Computed values

## AuAsTe₄ (C2/m)
r2SCAN+rVV10 results
universal anisotropy: 2.2

## Y2Ir4AlSn3 (P-4m2)
r2SCAN meta-GGA results
universal anisotropy: 3.0

## V₅Ni (Cmmm)
r2SCAN meta-GGA results
universal anisotropy: 0.30

## La₂NiCu₃Ga₄ (P4̄m2)
r2SCAN meta-GGA results
universal anisotropy: 1.8

## Nb5Fe (P4/mmm)
r2SCAN meta-GGA results
universal anisotropy: 0.54

## Cr₄AuGaC₂ (P6̄m2)
r2SCAN meta-GGA results
universal anisotropy: 0.06

## LaMnGa₆ (P4/mmm)
r2SCAN meta-GGA results
universal anisotropy: 2.6

## Ti₃Fe₄Ga (P4/mmm)
r2SCAN meta-GGA results
universal anisotropy: 0.20

## TbIr₄B₄ (P4₂/n)
r2SCAN meta-GGA results
universal anisotropy: 3.3

## Sc₃Mg (P4/mmm)
r2SCAN meta-GGA results
universal anisotropy: 3.9

## La6Mg2CoIr (I4/m)
r2SCAN meta-GGA results
universal anisotropy: 1.6

## ScZrP (Pnma)
r2SCAN meta-GGA results
universal anisotropy: 0.46

## Ti₄NiIr₃ (I4/mmm)
r2SCAN meta-GGA results
universal anisotropy: 2.2

## Cu3TeS (P21/m)
r2SCAN+rVV10 results
universal anisotropy: 2.3

## Ba₂Ag₄Sn₃Sb (P4̄m2)
r2SCAN meta-GGA results
universal anisotropy: 0.14

## La₄ScAg₅ (P4/mmm)
r2SCAN meta-GGA results
universal anisotropy: 0.81